Computed values

[DFT-PBEsol] vacancy-compensated Mg-doped Pca2₁ HfO₂, Mg on 6.25% of cation sites and vacancies on 3.12% of O sites, unstressed, a single quasi-random Hf₃₀Mg₂O₆₂ supercell, uniform P reversal in which polar and spacer layers trade places (remark: the same calculation in r2SCAN+rVV10 missed its lab check; another path to the same state is lower; real films switch at far lower fields): intrinsic coercive field from the path's steepest slope (forward) = 18.6 MV/cm, intrinsic coercive field from the path's steepest slope (backward) = 16.0 MV/cm